First-principles data

At the GGA-PBEsol level, MgPb3TeS2Se (P1) (at 1 GPa) (remark: doubtful: the gap is so narrow that the bands may be inverted) shows an effective mass of electrons of 0.22 mₑ.

At the TM level, La2Ba2O5 (P4/mmm) shows an average volume per atom of 20.3 Å3/atom.

At the MACE-MPA-0 (machine-learned potential) level, SnSTe (Pm) (Pm chemical order, 43% hetero-pairs) (remark: doubtful: it includes the strain energy of another functional's geometry) shows a formation enthalpy of -0.21 eV atom⁻¹.

According to r2SCAN+D3(BJ)-ATM, C5H5ClIN (P21/m) has a formation enthalpy of -0.17 eV atom⁻¹.

According to GGA-PBEsol, SnMg2F6 (P-62m) has a calculated direct gap Eg,dir of 4.084 eV.

According to OFR2, Ni4PtCo3 (P4/mmm) has a density of states N(E) averaged over approximately EF ± 0.2 eV of 1.062 states/eV per atom, a spin polarization around the Fermi energy of -64.89 % and a maximum local spin moment of 1.807 Bohr magnetons.

According to HSE, Ba2IrC6 (Fm-3m) has a formation enthalpy of 1.64 eV atom⁻¹.

According to GGA-PBEsol, rutile HfO2 (P42/mnm) has a frequency of the lowest Γ-point optical mode (negative values denote imaginary frequencies) of 96.41 cm⁻¹, a relative permittivity εr (electronic contribution, averaged over directions) of 4.723, a directionally averaged long-wavelength refractive index of 2.173 and an extraordinary minus ordinary refractive index of 0.134. When HfO2 (phase not stated) is measured, the electronic permittivity is 4 (from refractive index squared) and the refractive index is 1.95 (infrared).